Within HISS, Au$_4$Cu$_3$Pt (Pmmm) is found to have a density of states N(E) averaged over approximately E$_F$ ± 0.2 eV of 0.193 states/eV per atom.
Within DFT (PBEsol), Mo3Rh4Co (Cmm2) (remark: without LO-TO splitting) is found to have an ω$_{max}$(Γ) of 238 cm⁻¹.
Within hybrid DFT (HSE06), BaO$_5$Ti$_2$ (Pnma) (+1.5% biaxial strain in the (100) plane, other dimensions held) is found to have a calculated direct gap E$_g$,dir of 4.691 eV.
AgCuO$_3$P (Pc) was studied in DFT (PBEsol), where its electron band mass equals 2.09 mₑ.
Within TPSS, O$_8$PbSrW$_2$ (I$\bar{4}$) (on the lattice of BaSrW2O8) is found to have a reciprocal of the direction-averaged inverse hole effective mass of 3.501 mₑ.
Within DFT (PBEsol), cubic Cl$_3$CsPb (+2% uniaxial strain along [110]) is found to have a calculated bandgap energy of 1.8 eV.
C$_4$Ga$_4$LiNa$_3$ (P$\bar{6}$m2) was studied in DFT (PBEsol), where its cell volume per atom equals 15 Å³/atom.
Within DFT (PBEsol), LaPd$_4$Si (Cmmm) is found to have an E$_{form}$ of -0.8 eV atom⁻¹.
CuNi$_2$Sn$_3$ (R$\bar{3}$c) was studied in DFT (PBEsol), where its density of states N(E) averaged over approximately E$_F$ ± 0.4 eV equals 0.468 states/eV per atom, its arithmetic mean of the Voigt and Reuss shear moduli equals 48.77 GPa, its polycrystalline Young's modulus (Hill) equals 128.6 GPa, its elastic constant C$_{11}$ equals 162.9 GPa, its elastic constant C$_{12}$ equals 101.0 GPa and its elastic constant C$_{13}$ equals 88.08 GPa.
AlCr$_3$Y$_2$ (R$\bar{3}$m) was studied in PET-OMat-S (machine-learned potential), where its arithmetic mean of the Voigt and Reuss shear moduli equals 26.75 GPa, its polycrystalline Young's modulus (Hill) equals 70.29 GPa, its elastic constant C$_{11}$ equals 98.65 GPa, its elastic constant C$_{12}$ equals 68.38 GPa, its elastic constant C$_{13}$ equals 28.92 GPa and its elastic constant C$_{33}$ equals 118.4 GPa.
Within DFT (PBEsol), CoMgRhZr (P$\bar{4}$2m) (on the lattice of MgZrRuRh) is found to have an elastic constant C$_{33}$ of 193.8 GPa, an elastic constant C$_{44}$ of 61.31 GPa, a Poisson's ratio from the Hill-averaged bulk and shear moduli of 0.296, a polycrystalline longitudinal elastic wave velocity v$_l$ of 5.228 km s⁻¹, a polycrystalline shear wave velocity of 2.814 km s⁻¹ and a Debye temperature Θ$_D$ from the average sound velocity of 372.9 K.
GePb$_2$S$_3$ (Amm2) (on the lattice of Pb2SnS3) was studied in DFT (r2SCAN), where its calculated direct gap E$_g$,dir equals 1.368 eV.
Within TASK, COSe (R3m) (at 4 GPa) is found to have an electron band mass of 1.34 mₑ.
AgO$_8$P$_3$ (C2/m) was studied in DFT (PBEsol), where its refractive index at a wavelength of 193 nm equals 2.121, its extinction coefficient κ (λ = 193 nm) equals 0.318 and its polarization-averaged long-wavelength refractive index equals 1.723.
Within DFT (r2SCAN), CdO$_7$Si$_2$Sn (C2) is found to have an electron band mass of 0.38 mₑ.
Within HSEsol, Ni2PdAuSn2 (P4/nmm) is found to have a density of states N(E) averaged over approximately E$_F$ ± 0.4 eV of 0.423 states/eV per atom.
Within hybrid DFT (HSE06), CoTaTiW (F$\bar{4}$3m) is found to have a calculated bandgap energy of 0.0 eV.
BaAuZn2Ge (I4mm) was studied in hybrid DFT (HSE06), where its calculated bandgap energy equals 0.0 eV.
Within PBEsol+D3, monoclinic C$_2$Ca-II (remark: doubtful: it includes the strain energy of another functional's geometry) is found to have an E$_{form}$ of 0.1 eV atom⁻¹. Experimentally, C2Ca (I4/mmm) has a formation enthalpy of -59.1 kJ/mol (298 K).
Within PBE0-1/3, Li3AsO4 (P-43n) (+3% biaxial strain in the (001) plane) is found to have a calculated bandgap energy of 7.5 eV.
Within DFT (r2SCAN), Au$_2$CuSn$_4$ (C2/m) (at 1 GPa) is found to have an a-axis lattice constant of 12.73 angstrom, a b lattice parameter of 4.167 angstrom, a lattice parameter c of 7.047 angstrom, a D$_{calc}$ of 9.946 g/cm^3, an average nearest-neighbor distance of 2.688 angstrom and a shortest Sn–neighbor distance in the first coordination shell of 2.697 angstrom.
ordered ScTe$_{0.75}$Se$_{0.25}$ (Cmmm) (+2.4% uniaxial strain along [100]) was studied in hybrid DFT (HSE06), where its calculated bandgap energy equals 0.0 eV.
Al$_2$MgSiZn (I4mm) was studied in DFT (LDA) (remark: doubtful: it includes the strain energy of another functional's geometry), where its E$_{form}$ equals 0.0 eV atom⁻¹.
Within DFT (r2SCAN), BaTeWO6 (P3) is found to have a cell volume per atom of 16 Å³/atom.